AgNi2AlO4 in I-42m
functional: PBEsol
remark: doubtful: the cells may differ in a second way, such as a distortion that only some of them made, so their differences needn't come from the stated change; without LO-TO splitting
highest Γ-point phonon frequency: 710 cm^-1

Sc2ZnIn in P4/mmm, tetragonal, [100], [001] shear strain component = +6.75%
functional: HSE06
wavenumber of the lowest-lying optical phonon at the Brillouin zone centre (negative if imaginary): 101.5 cm^-1